Computed values

Calculations on a neutral Zn vacancy in Mg5ZnO6 (Amm2) (48-atom cell) with r2SCAN (remark: doubtful) yield a total spin moment m$_{s}$ of the cell of 1.984 μ_B.
With RPBE, we obtain for a neutral calcium-site vacancy in hexagonal CaFCl (P6$_{3}$/mmc) (24-atom supercell) a total spin moment m$_{s}$ of the cell of 2 μ_B and a maximum site-projected spin moment of 0.172 μ_B.
Calculations on a neutral arsenic-site vacancy in wurtzite AlAs (P6$_{3}$mc) (72-atom supercell) with PBE+D3 (remark: doubtful) yield a total spin moment m$_{s}$ of the cell of 0.500 μ_B and a maximum site-projected spin moment of 0.122 μ_B.
Calculations on substitutional manganese on the silicon site in hexagonal Ge$_{5}$Si (P6$_{3}$mc) (1 out of 6) with PBE (remark: doubtful: the moment doesn't fit the electron count, so bands are partly filled on this k-mesh) yield a total spin moment m$_{s}$ of the cell of 3.25 μ_B and a maximum site-projected spin moment of 3.264 μ_B.
Calculations on In substituting for Zn (site 1 of 2) in 4H-ZnS (P63mc) (6.25% In) with PBE (remark: doubtful: the moment doesn't fit the electron count, so bands are partly filled on this k-mesh) yield a total spin moment m$_{s}$ of the cell of 0.667 μ_B and a maximum site-projected spin moment of 0.336 μ_B.
Calculations on substitutional oxygen on the nitrogen site in rhombohedral LiCa$_{3}$MgB$_{3}$N$_{6}$ (R$\bar{3}$m) (1 out of 12) with PBEsol yield a total spin moment m$_{s}$ of the cell of 0.926 μ_B and a maximum site-projected spin moment of 0.059 μ_B.
With PBE, we obtain for F substituting for O (5-fold site) in RbNaH2O2 (Pm) (under +1% of biaxial strain in the (001) plane (on the ordered crystal's own axes), 12.5% F) (remark: doubtful) a total spin moment m$_{s}$ of the cell of 0.112 μ_B and a maximum site-projected spin moment of 0.003 μ_B.
Calculations on substitutional aluminum on the tin site (next to 3 S and 3 Se) in trigonal TiSn$_{2}$S$_{4}$Se$_{2}$ (P3m1) (with 12.5% aluminum) with LDA (remark: doubtful) yield a total spin moment m$_{s}$ of the cell of 0.000 μ_B and a maximum site-projected spin moment of 0.000 μ_B.
With PBE, we obtain for Sn substituting for Al in Sc2GaAlO6 (R3) (1 in 4) a total spin moment m$_{s}$ of the cell of 0.933 μ_B and a maximum site-projected spin moment of 0.588 μ_B.
With r2SCAN, we obtain for substitutional gallium on the hafnium site (site 1 of 2) in rhombohedral FeNiHf$_{2}$O$_{6}$ (iron nickel hafnium oxide) (R3) (with 25% gallium) a total spin moment m$_{s}$ of the cell of 13 μ_B and a maximum site-projected spin moment of 3.954 μ_B.
Calculations on a neutral interstitial hydrogen atom in triclinic LaYO$_{3}$ (lanthanum yttrium oxide) (P1) (30-atom supercell) with PBE yield a total spin moment m$_{s}$ of the cell of 1 μ_B and a maximum site-projected spin moment of 0.077 μ_B.
With LDA, we obtain for Sn at the As position (next to 4 Al) in InGaAl4As6 (#3) (on 1 of 12 sublattice sites) (remark: doubtful) a total spin moment m$_{s}$ of the cell of 0.000 μ_B and a maximum site-projected spin moment of 0.000 μ_B.
With r²SCAN+D3(BJ), we obtain for substitutional tin on the aluminum site (site 5 of 8) in trigonal Al$_{8}$Se$_{5}$S$_{3}$ (P3m1) (1 out of 24) (remark: doubtful) a total spin moment m$_{s}$ of the cell of 0.375 μ_B and a maximum site-projected spin moment of 0.017 μ_B.
Calculations on substitutional thallium on the potassium site in perovskite KNiF$_{3}$ (Pm$\bar{3}$m) (1 out of 6) with PBEsol yield a total spin moment m$_{s}$ of the cell of 0.001 μ_B and a maximum site-projected spin moment of 1.508 μ_B.
Calculations on substitutional aluminum on the silicon site in monoclinic GeSi$_{2}$O$_{6}$ (C2) (with 25% aluminum) with r2SCAN yield a total spin moment m$_{s}$ of the cell of 1 μ_B and a maximum site-projected spin moment of 0.238 μ_B.
Calculations on substitutional arsenic on the sulfur site in hexagonal VSSe (P6$_{3}$mc) (1 out of 8) with PBE+D3(BJ) (remark: doubtful) yield a total spin moment m$_{s}$ of the cell of 0.796 μ_B.